aluminium arsenide(110) (10.0 Å thin film) was studied in HSEsol, where its calculated smallest valence-to-conduction band gap at the same k-point equals 1.920 eV. As measured, bulk AlAs (F-43m) has a smallest direct gap of 3.02 eV.
Within GGA-PBEsol, neutral antisite Ge on the Si sublattice (Ge$_{Si}$) (next to 2 Ge and 2 Si) in GeSi$_2$ (space group C2/m) (biaxial ε$_∥$ = -3% in (001) ({311} in cubic indices), 36 atoms/cell) is found to have a calculated HOMO-LUMO gap of 0.062 eV.